Computed values

* BaFeSi3, film with its surfaces parallel to the (100) planes, about 8 Å thick (on the ordered crystal's own axes), with Co for the outermost Fe: vdW-DF-cx theoretical band gap 0.00 eV
* FeAuZn (P4/nmm), Fe-site Mo, 1 in 8: DFT-PBEsol density of states within about 0.4 eV of the Fermi level 0.561 states/eV per atom, spin polarisation near the Fermi level -2.25 %, largest spin moment on one atom 2.010 μB
* (100) Pt5Sn surface (C2/m), 12.5 Å film: DFT-r2SCAN mean distance to the nearest neighbour 2.707 Å, distance between the film's outermost nuclei 10.86 Å, shortest distance between two atoms 2.676 Å
* (11-20) SrNi2F6 surface (P-31m), 7.8 Å film: PBEsol+DMFT largest lasting moment of a d shell in the paramagnet 1.934 μB, largest instantaneous moment of a d shell 1.951 μB
* V2RhPd2 (I4/mmm), (110) surface, 3.8 Å film: DFT-r2SCAN mean distance to the nearest neighbour 2.483 Å, distance between the film's outermost nuclei 2.837 Å, shortest distance between two atoms 2.422 Å
* Ta2NbV2N5 (P3m1): r2SCAN+D3(BJ)-ATM density of states within about 0.4 eV of the Fermi level 0.116 states/eV per atom
* Zr3Cu5 (P4/mmm): BLYP density of states within about 0.4 eV of the Fermi level 0.666 states/eV per atom
* Ca4IrO6 (R-3c), O-site C, 1 in 24: DFT-HSE06 theoretical widest gap near the Fermi level 1.839 eV, theoretical gap between filled and empty levels 0.457 eV, net spin moment of the cell 2 μB, largest spin moment on one atom 0.564 μB
* Fe2Co3Ni3 (P-1): DFT-PBEsol lattice constant a 2.453 Å, lattice constant b 4.285 Å, lattice constant c 8.176 Å, density 9.115 g/cm³, mean distance to the nearest neighbour 2.452 Å, mean distance from Ni to its 12 nearest neighbours 2.461 Å
* CsB3H3 (Fm-3m): DFT-HSE06 theoretical widest gap near the Fermi level 5.211 eV, theoretical gap between filled and empty levels 5.211 eV
* Ga4AlN2P3, film with its surfaces parallel to the (11-20) planes, about 7 Å thick (on the ordered crystal's own axes), with Sb for the outermost P: DFT-HSE06 theoretical band gap 1.92 eV
* MgCd3Zn2S6 (P31m), (10-10) surface, 12.0 Å film: DFT-PBEsol theoretical band gap 2.08 eV
* Ca3Cu8Ga3 (P-1), neutral Ca vacancy (4-fold site), 28-atom cell, from the pure elements: DFT-HSE06 (remark: doubtful: it includes the strain energy of another functional's geometry) formation energy 2.44 eV
* Zr3W3N4 (C2), neutral antisite Zr on the W sublattice (site 2 of 2), 30-atom cell, from the pure elements: r2SCAN+SOC (remark: doubtful: it includes the strain energy of another functional's geometry) formation energy -2.97 eV
* As2Te3, isolated sheet: WC ionization energy 4.89 eV
* BeP2 (P41212), (001) surface, 12.7 Å film: DFT-HSE06 surface energy 0.79 J/m²